Simulation summary

At the HSE level, KLaSn2O6 [C2/m] shows a theoretical smallest direct gap of 4.355 eV, a modulus of rigidity (Hill average) of 34.74 GPa, an isotropic Young's modulus in the Voigt–Reuss–Hill (VRH) scheme of 92.64 GPa, a Poisson's ratio (Hill) of 0.334, a longitudinal wave velocity of the polycrystalline aggregate of 5.522 km/s and a shear sound speed (polycrystalline) of 2.760 km/s.
According to PET-OMat-S (machine-learned potential), MgVO3 [Cmcm] (+0.8% biaxial strain in the (100) plane) has a strain energy of 1.416 meV atom⁻¹ and an average in-plane stress (tensile positive) of 1.934 GPa.
According to HSE, MgHgTh2N4 [Pmm2] has a modulus of rigidity (Hill average) of 51.76 GPa, an isotropic Young's modulus in the Voigt–Reuss–Hill (VRH) scheme of 132.4 GPa, a Poisson's ratio (Hill) of 0.279, a longitudinal wave velocity of the polycrystalline aggregate of 4.218 km/s, a shear sound speed (polycrystalline) of 2.335 km/s and a Debye temperature derived from elastic moduli of 305.5 K.
At the PBE0+SOC level, HgPbS2 [P-4m2] (under an applied pressure of 2 GPa) shows an average volume per atom of 29.2 A^3/atom.